Computed values

formula	system	theory	remark	result
unsupported (111) nanosheet of 5 cation layers taken from the cubic P-43m polymorph of HfO2	at -1.5% biaxial strain, bare, held to its symmetry	one-shot HSE06 on r2SCAN+rVV10 orbitals and geometries	this method missed its lab check; keeps its phase only while its symmetry is held; the k-mesh can miss a band edge	bulk-referenced ionization potential of the positively polarized surface 8.46 eV; E_vac − E_VBM(bulk) at the negative polar surface 8.54 eV
a free-standing (111) film of 5 cation layers cut from polar orthorhombic (Pca21) Hf0.5Zr0.5O2	polar axis c, Hf and Zr in alternate planes, at -1.5% biaxial strain, bare	one-shot HSE06 on r2SCAN+rVV10 orbitals and geometries	this method missed its lab check; the k-mesh can miss a band edge	bulk-referenced ionization potential of the positively polarized surface 7.06 eV; E_vac − E_VBM(bulk) at the negative polar surface 9.22 eV
free-standing ZrO2 slab (parent phase: polar orthorhombic Pca21, orientation: (100), cation layers: 6)	polar axis c, 1×2 cell, bare, doped with 2 N for O and 1 O vacancy per 51 Å² cell, dopants in the middle layers	one-shot HSE06 on r2SCAN+rVV10 orbitals and geometries	not checked against measurements; the doped film is only metastable; the k-mesh can miss a band edge	ionisation potential referenced to the higher of the two faces' vacuum levels 7.79 eV; lower of the two faces' vacuum levels minus the valence band edge energy 7.63 eV; higher-vacuum-level-side electron affinity 3.35 eV; electron affinity E_ea of the termination with the lower vacuum energy 3.19 eV; computed E_g (counting any surface states) 4.44 eV
a free-standing (10-10) film of 6 cation layers cut from wurtzite (P63mc) AlN	in-plane lattice relaxed, with areas as cut, bare	r2SCAN+rVV10	the same calculation in HSE06 missed its lab check; the k-mesh can miss a band edge	ionisation energy from the bulk band edge (mean of both faces) 6.27 eV
free-standing SnO2(110) thin film (rutile, P42/mnm, 4 cation layers)	2×1 cell, with 2 × (O replaced by NH) on each face per 43 Å² cell	one-shot HSE06 on r2SCAN+rVV10 orbitals and geometries	this method missed its lab check; sensitive to the arrangement of H; the k-mesh can miss a band edge	ionisation energy from the bulk band edge (mean of both faces) 7.52 eV
a free-standing (-111) film of 6 cation layers cut from monoclinic (P21/c) HfO2	bare, doped with 1 Ti for Hf per 44 Å² cell, dopants in the middle layers	one-shot HSE06 on r2SCAN+rVV10 orbitals and geometries	not checked against measurements; the k-mesh can miss a band edge	ionisation potential referenced to the higher of the two faces' vacuum levels 7.60 eV; lower of the two faces' vacuum levels minus the valence band edge energy 7.50 eV; higher-vacuum-level-side electron affinity 2.96 eV; electron affinity E_ea of the termination with the lower vacuum energy 2.86 eV; computed E_g (counting any surface states) 4.64 eV
free-standing TiO2(100) thin film (rutile, P42/mnm, 6 cation layers)	at -2% biaxial strain, bare	one-shot HSE06 on r2SCAN+rVV10 orbitals and geometries	this method missed its lab check; the k-mesh can miss a band edge	ionisation energy from the bulk band edge (mean of both faces) 8.57 eV